r2SCAN+rVV10 run on lithium copper vanadium selenide LiCu₂VSe₄ (No. 111) finished: net magnetization = 0.00 μB/atom
r2SCAN+rVV10 run on calcium palladium hydride CaPdH₂ (No. 123) finished: net magnetization = 0.00 μB/atom
r2SCAN+rVV10 run on magnesium indium sulfide MgIn₂S₄ (No. 227) finished: net magnetization = 0.00 μB/atom
GGA-PBEsol run on Ba2Rh3Ir (R-3m) finished: net magnetization = 0.00 μB/atom
r²SCAN run on magnesium hafnium zirconium nitride MgHf₂ZrN₄ (No. 139) finished: net magnetization = 0.00 μB/atom
r2SCAN+D4 run on tetradymite-type Bi2Te2Se (R-3m) finished: net magnetization = 0.00 μB/atom
r²SCAN run on zirconium iron silicide ZrFe₂Si₂ (No. 139) finished: net magnetization = 0.00 μB/atom
r²SCAN run on KZr3Se4 (P-6m2) finished: net magnetization = 0.06 μB/atom